[r2SCAN] NbVW in No. 129: interband ε2 (0.5 eV) = 106, interband ε2 (0.75 eV) = 72, interband ε2 (1 eV) = 35, interband ε2 (1.25 eV) = 28, interband ε2 (1.5 eV) = 27, interband ε2 (2 eV) = 28
[r2SCAN] La2Pd5Ge in I4mm: interband ε2 (0.5 eV) = 37, interband ε2 (0.75 eV) = 45, interband ε2 (1 eV) = 42, interband ε2 (1.25 eV) = 35, interband ε2 (1.5 eV) = 27, interband ε2 (2 eV) = 18
[r2SCAN+rVV10] CsRbPo4 in No. 123: interband ε2 (3 eV) = 0.17, interband ε2 (5 eV) = 3.4
[r2SCAN] LaPt2B2C in I4/mmm: interband ε2 (3 eV) = 13, interband ε2 (5 eV) = 7.1